Calculated properties

With rVV10, we obtain for C₁₂H₁₄N₄O₂ (P2₁/c) (at 1.5 GPa) an effective mass of electrons of 2.25 mₑ.
Calculations on C5H9NO6S (P-1) with rVV10 (remark: doubtful) yield an effective mass of electrons of 4.13 mₑ.
With DFT (LDA), we obtain for ordered Bi₂S₀.₅Se₀.₅Te₂ (Cm) an effective mass of electrons of 0.14 mₑ.
With DFT (PBEsol), we obtain for K2Ge2H4ICl (Pm) an effective mass of electrons of 0.37 mₑ.